First-principles data

YNi₂Al₂ in I4/mmm, (100) face, 3.9 Å thick by r²SCAN => mean distance to the nearest neighbour 2.439 Å, distance between the film's outermost nuclei 1.952 Å, shortest distance between two atoms 2.322 Å
HfTaV₂S₈ in P2/m, atomically thin sheet, 1 layer thick by r2SCAN+D3(BJ) => mean distance to the nearest neighbour 2.419 Å, height between the outermost atoms 2.946 Å, lattice constant a 3.422 Å, lattice constant b 11.86 Å
MnSn in P6/mmm, (101̄1) face, 10.6 Å thick by r²SCAN => mean distance to the nearest neighbour 2.697 Å, distance between the film's outermost nuclei 10.66 Å, shortest distance between two atoms 2.664 Å
V₂CSn MAX phase, (112̄0) face, 6.2 Å thick by r²SCAN => mean distance to the nearest neighbour 2.177 Å, distance between the film's outermost nuclei 5.065 Å, shortest distance between two atoms 1.942 Å
CsLaTe₂ in R3̄m, (112̄0) face, 9.4 Å thick by HSE06 => mean distance to the nearest neighbour 3.294 Å, distance between the film's outermost nuclei 7.605 Å, shortest distance between two atoms 3.067 Å
Sc3GeN in P4/mbm, (100) surface, 6.1 Å film by r²SCAN => mean distance to the nearest neighbour 2.262 Å, distance between the film's outermost nuclei 5.406 Å, shortest distance between two atoms 2.041 Å
LaAg2Al2 in I4/mmm, (100) surface, 9.0 Å film by r²SCAN => mean distance to the nearest neighbour 2.716 Å, distance between the film's outermost nuclei 6.852 Å, shortest distance between two atoms 2.528 Å
FeAl₆Si₂ in P6̄2m, (101̄0) face, 17.3 Å thick by r²SCAN => mean distance to the nearest neighbour 2.459 Å, distance between the film's outermost nuclei 15.51 Å, shortest distance between two atoms 2.364 Å
Ti₄GaC₂As in P6̄m2, (112̄0) face, 7.7 Å thick by r²SCAN => mean distance to the nearest neighbour 2.188 Å, distance between the film's outermost nuclei 7.220 Å, shortest distance between two atoms 1.996 Å
Nb2Al3 in C2/m, (100) surface, 3.5 Å film by r²SCAN => mean distance to the nearest neighbour 2.718 Å, distance between the film's outermost nuclei 2.584 Å, shortest distance between two atoms 2.696 Å
Pb₃Sn₂S₃Se₂ in I4mm, (110) face, 8.9 Å thick by HSE06 => mean distance to the nearest neighbour 2.746 Å, distance between the film's outermost nuclei 5.994 Å, shortest distance between two atoms 2.555 Å
MnFePdNi in P3m1, (112̄0) face, 6.4 Å thick by PBEsol (remark: doubtful) => mean distance to the nearest neighbour 2.410 Å, distance between the film's outermost nuclei 5.570 Å, shortest distance between two atoms 2.337 Å